formula; symmetry; case; functional; remark; static dielectric constant; measured
MgLu2SiO6; R-3; -; r²SCAN; doubtful: two programs disagree under PBEsol; 26.1; -
orthorhombic LaGaO3; Pnma; +1.5% biaxial strain in the (001) plane; PBEsol; -; 28.0; unstrained LaGaO3 (perovskite, Pnma): static permittivity = 25 (298 K)